L10 NiPt (P4/mmm), +1.2% biaxial strain in the (100) plane | GGA-PBEsol | c lattice constant 3.619 Å | calculated density 16.18 g/cm^3 | average distance from each atom to its closest neighbor 2.622 Å | shortest Ni–neighbor distance in the first coordination shell 2.622 Å | longest center-to-vertex distance in the Ni coordination polyhedron 2.711 Å | lattice strain perpendicular to the (100) planes -0.943 %
Ti4ZrSe10 (P-3m1), +0.75% shear deformation between [1-100] and [11-20] | HSE06+D3(BJ) (remark: doubtful) | computed Eg 0.2 eV
Ti2TeSe (P-6m2) | BEEF-vdW | volume per atom 19 Å^3/atom
Ga2Te3 (I41md) | PET-MAD-S 1.6+D3(BJ) (machine-learned potential) | E_f -0.4 eV atom⁻¹ [experiment: Ga2Te3 (F-43m): formation enthalpy = -0.4125 eV/atom (298 K, calorimetry)]
InFeGaF6 (C2) | HISS (remark: without LO-TO splitting) | maximum zone-center phonon frequency (no LO-TO splitting) 532 cm^-1
Ti5Pt (C2/m), in the V5Pt lattice | PET-OMat-S (machine-learned potential) | arithmetic mean of the Voigt and Reuss shear moduli 39.82 GPa | Young's modulus (Voigt–Reuss–Hill average) 113.5 GPa | Poisson's ratio from the Hill-averaged bulk and shear moduli 0.425 | longitudinal acoustic velocity (polycrystalline average) 5.882 km/s | vt (polycrystal) 2.128 km/s | elastic-constant Debye temperature TD 300.9 K
Mg2RuH6 (Fm-3m), uniaxial [111] strain of +2%, laterally clamped | r²SCAN | E_strain 1.288 meV atom⁻¹ | applied uniaxial stress (σ > 0 for tension) 2.926 GPa
Pd8AuGe2 (C2/m), under biaxial strain of +1.5% in the (001) plane | GGA-PBEsol | computed Eg 0.0 eV
LaInS3 (Cmc2_1) | r2SCAN+D3(BJ) | E_f -1.6 eV atom⁻¹
Pt5Ga3 (Pbam), -2% strain applied along the [001] axis | r²SCAN | longest center-to-vertex distance in the Ga coordination polyhedron 3.100 Å | average lateral strain 0.937 %
Na6O2ClBr (Cmmm) | r²SCAN | volume per atom 18 Å^3/atom
Cr8N (P4_2/mnm) | PBEsol+DMFT | max. long-lived d moment (PM state) 0.377 μB | max. instantaneous d moment 2.027 μB | mass enhancement m*/m 1.376
Nb2MoAs6 (C222) | r²SCAN | E_f -0.1 eV atom⁻¹
Sc4In3Te (Cmmm) | vdW-DF-cx | electronic density of states near the Fermi level (within about 0.2 eV) 0.744 states/eV per atom
Ga6As3P2Sb (Cm), +2% strain applied along the [001] axis | GGA-PBEsol | computed Eg 0.0 eV
Fe2Pd3Ni3 (Pm), under biaxial strain of +0.75% in the (001) plane | PET-OMat-S (machine-learned potential) | volume per atom 13 Å^3/atom